Simulation summary

PBEsol ΔSCF on r2SCAN+rVV10 geometries run on silanol-terminated SiO₂ (α-cristobalite, (101) face) with 4.9 single ≡Si–OH sites per nm², O atom (in C6H21HfN3O4Ta; bonded to H and Ta; donating an H bond to O; one of 3 alike) of the adsorbed product of the step Ta-O-H* + Hf(NMe2)4 → Ta-O-Hf(NMe2)3* + HNMe2 (earlier: TaCl5 binds at O-H and loses Cl as HCl, then H2O replaces the grafted group's Cl with OH, releasing HCl (four times)), adsorption density 0.61 nm⁻² (remark: its lab check passed, but had no case like this; the product may have lower forms) finished: BE(O 1s) relative to E_vac of the surface prior to adsorption (single-line experimental calibration) = 536.74 eV, O 1s binding energy shift relative to the substrate peak = -1.20 eV
PBEsol ΔSCF on r2SCAN+rVV10 geometries run on amorphous Al₂O₃ bearing 7.2 OH groups per square nanometer, surface O atom (bonded to H and 2 Al; donating an H bond to O; 2.5 Å below the adsorbate-free surface's top heavy atom) beside intact adsorbed BCl3, adsorption density 0.90 nm⁻² (remark: its lab check passed, but had no case like this; one small patch, and a learned potential made the glass; the surface is metastable, as it has a lower form; a bond of the surface opens) finished: BE(O 1s) relative to E_vac of the surface prior to adsorption (single-line experimental calibration) = 537.99 eV, O 1s binding energy shift relative to the substrate peak = 1.95 eV
PBEsol ΔSCF on r2SCAN+rVV10 geometries run on monoclinic HfO₂(1̄11) hydroxylated to 2.3 bridged and 2.3 terminal OH groups/nm², surface O atom (bonded to 2 Hf, and to Hf of the adsorbate; 0.7 Å below the adsorbate-free surface's top heavy atom) beside the adsorbed product of the step O-H* + O-Hf(NEtMe)3* → (O)2Hf(NEtMe)2* + HNEtMe (earlier: Hf(NEtMe)4 binds at O-H and loses NEtMe as HNEtMe), adsorption density 0.76 nm⁻² (remark: its lab check passed, but had no case like this; the product may have lower forms) finished: BE(O 1s) relative to E_vac of the surface prior to adsorption (single-line experimental calibration) = 535.23 eV, O 1s binding energy shift relative to the substrate peak = -0.11 eV